DFT results

At the r2SCAN+rVV10 level, a surface Si atom (bonded to 3 Si, and to C of the adsorbate; 1.9 Å below the adsorbate-free surface's top heavy atom) beside reacted AlMe2(OiPr) (split into C4H10AlClO (with Cl from the slab, with no bond to the surface) and CH3 (on Si)) on Cl–Si(100)(2×1) with one Si–Cl bond per dimer atom (at a coverage of 0.85/nm²) (remark: other products may be lower) shows a lower end of the Si–Si bond-length range of 2.36 Å, a largest bond length d(Si–Si) of 2.41 Å and a Si–C bond length to the adsorbate of 1.88 Å.